Calculated properties

r²SCAN+rVV10 with HSE06 band edges predicts that Li substituting for Cd in As4BeCdSn2 (I-4, No. 82) (at the defect's most favorable μ limit) has a formation energy with Fermi level in mid gap of 0.28 eV.
r²SCAN with HSE06 band edges gives Ba substituting for K in FHfKS2 (P21/m, No. 11) (at the defect's most favorable μ limit) a formation energy with Fermi level in mid gap of -0.86 eV.
r²SCAN+rVV10 with HSE06 band edges gives a Zn-on-Cd antisite in CdSe2Zn (Cm, No. 8) (at (0, 0, 0) on Wyckoff site 2a, growth optimized to form this defect) a formation energy with Fermi level in mid gap of 0.02 eV.
r²SCAN+rVV10 with HSE06 band edges predicts that F substituting for S in 2H-MoSSe (P63mc, No. 186) (at the defect's most favorable μ limit) has a formation energy with Fermi level in mid gap of 1.47 eV.
r²SCAN with HSE06 band edges predicts that O vacancy in TmAcWO6 (P312) (in the growth that favours it most) (remark: further charges may be stable) has a formation energy with Fermi level in mid gap of -0.04 eV.
r²SCAN with HSE06 band edges predicts that S on Bi's site in Bi2In4S9 (P-3c1) (in the growth that favours it most) has a formation energy with Fermi level in mid gap of 1.39 eV.
r²SCAN with HSE06 band edges predicts that F substituting for Se in Mg2OSe (Pmmn, No. 59) (at the defect's most favorable μ limit) has a formation energy with Fermi level in mid gap of 0.58 eV.
r²SCAN with HSE06 band edges gives Ho substituting for Ca in CaGeO3 (I41/a, No. 88) (8c site (0, 0, 0), most favorable growth conditions for this defect) (remark: further charges may be stable) a formation energy with Fermi level in mid gap of -1.07 eV.
r²SCAN+rVV10 with HSE06 band edges gives Sb substituting for Te in CuTe2Y (P3m1, No. 156) (1c (2/3, 1/3, 0.28), at the chemical potentials most favorable to the defect) a formation energy with Fermi level in mid gap of 0.64 eV.
r²SCAN+rVV10 with HSE06 band edges predicts that In on Ag's site in AgInTe2 (I-42d) (in the growth that favours it most) (remark: further charges may be stable) has a formation energy with Fermi level in mid gap of 0.61 eV.
r²SCAN with HSE06 band edges predicts that a Zn-on-Ga antisite in AgGaO4Zn2 (I-42m, No. 121) (equilibrated with the crystal's decomposition phases) has a formation energy with Fermi level in mid gap of 0.82 eV.
r²SCAN with HSE06 band edges predicts that Zr substituting for Sc in GaMgO4Sc (Imma, No. 74) (at the defect's most favorable μ limit) (remark: further charges may be stable) has a formation energy with Fermi level in mid gap of -0.53 eV.
r²SCAN with HSE06 band edges predicts that an Y self-interstitial in scheelite NbO4Y (at the defect's most favorable μ limit) (remark: further charges may be stable) has a formation energy with Fermi level in mid gap of 2.62 eV.
r²SCAN with HSE06 band edges gives Se on O's site in monoclinic ZrO2 (P21/c) (site 4e at 0.43 0.17 0.66, in the growth that favours it most) (remark: further charges may be stable) a formation energy with Fermi level in mid gap of 3.06 eV.
r²SCAN with HSE06 band edges predicts that the O vacancy in Ag2BiO3 (Pnn2, No. 34) (4c site (0.11, 0.71, 0.51), in equilibrium with the host's decomposition products) (remark: further charges may be stable) has a formation energy with Fermi level in mid gap of 0.61 eV.
r²SCAN+rVV10 with HSE06 band edges predicts that the Sb vacancy in InSbSe (Pm, No. 6) (at (0.2, 0, 0.39) on Wyckoff site 1a, growth optimized to form this defect) has a formation energy with Fermi level in mid gap of 1.43 eV.
r²SCAN with HSE06 band edges gives a Ba-on-Sr antisite in Ag2BaF2SrTe2 (P4mm, No. 99) (at the defect's most favorable μ limit) a formation energy with Fermi level in mid gap of 0.07 eV.
r²SCAN with HSE06 band edges gives F on O's site in BaSn(PO4)2 (C2/m) (site 4i at 0.31 0 0.88, in the growth that favours it most) a formation energy with Fermi level in mid gap of 0.17 eV.
r²SCAN with HSE06 band edges predicts that O on P's site in BeSiP2 (I-42d) (in the growth that favours it most) has a formation energy with Fermi level in mid gap of 2.76 eV.
r²SCAN with HSE06 band edges gives a S self-interstitial in N2S3Y4 (Pnnm, No. 58) (at the defect's most favorable μ limit) (remark: further charges may be stable) a formation energy with Fermi level in mid gap of 3.02 eV.
r²SCAN with HSE06 band edges gives the Ge vacancy in BaGe4O9 (P321, No. 150) (6g (0.15, 0.66, 0.59), in the defect's most favourable growth limit) a formation energy with Fermi level in mid gap of 5.43 eV.
r²SCAN+rVV10 with HSE06 band edges predicts that interstitial Cu in CuAlBr4 (P-42c) (in equilibrium with the phases into which the crystal would decompose) has a formation energy with Fermi level in mid gap of 1.76 eV.
r²SCAN with HSE06 band edges gives a Zn-on-Se antisite in MgSe4Zn3 (P-43m, No. 215) (at the defect's most favorable μ limit) a formation energy with Fermi level in mid gap of 2.50 eV.
r²SCAN+rVV10 with HSE06 band edges gives Ga on Sn's site in SnF4 (I4/mmm) (in the growth that favours it most) (remark: further charges may be stable) a formation energy with Fermi level in mid gap of 1.24 eV.